With rev-vdW-DF2, we obtain for a (11-20)-oriented GaAl2B2As5 surface [R3m] (7.5 Å thick film) an ionization potential (IP) of 5.11 eV.